At the hybrid DFT (HSE06) level, nitrogen on the gallium site in gallium(III) nitride (charge +1, spin 1/2, about C3v symmetry, nucleus: Ga with 4 N at 1.91 to 2.04 Å, 2.91 Å from the atom with the most spin, mean of 3 alike) (remark: the isotropic part lacks core polarization) shows an isotropic ⁶⁹Ga hyperfine coupling a of 60.8 MHz and an axial ⁶⁹Ga hyperfine coupling b (A∥ = a + 2b) of 8.52 MHz.